Computed values

| crystal | case | functional | remark | result |
|---|---|---|---|---|
| amorphous Si3N4 with 4.3 NH2 and 4.3 NH per nm² | reaction [C4H7O2]* + Ru(tmm)(CO)3 → [C4H7O2]Ru(tmm)(CO)2* + CO (Ru(tmm)(CO)3 = tricarbonyl(trimethylenemethane)ruthenium) at a full inhibitor layer of butanoic acid (bound by nPrCOOH + NH2* → C4H7O2* + NH3; 4.3 per nm²), less one molecule per cell,, 1.16 nm² cell | HSE06-D3(BJ)//r2SCAN+rVV10 | not checked against measurements; an unconfirmed saddle; its edge-sharing tetrahedra may be unusually reactive; one patch of a glass that a learned potential made; the slab has a lower form | ETS relative to the separated reactants 1.63 eV; activation energy Ea referenced to the adsorbed state 2.24 eV |
| amorphous SiO2 surface bearing 4.1 OH groups per nm² | reaction O-H* + Ru(dmpd)2 → O-Ru(dmpd)* + Hdmpd (Ru(dmpd)2 = bis(2,4-dimethylpentadienyl)ruthenium) at a full inhibitor layer of acetic acid (bound by AcOH + OH* → C2H3O2* + H2O; 3.4 per nm²), less one molecule per cell,, surface cell area 1.45 nm² | optB88-vdW//r2SCAN+rVV10 | not checked against measurements; a lower path may exist; a spectator ligand has slipped on or left its metal; an unconfirmed saddle; one patch of a glass that a learned potential made; the slab has a lower form | ETS relative to the separated reactants 0.96 eV; activation energy Ea referenced to the adsorbed state 2.02 eV; increase in TS energy caused by the inhibitor, relative to the uninhibited surface, each at its best site 1.23 eV |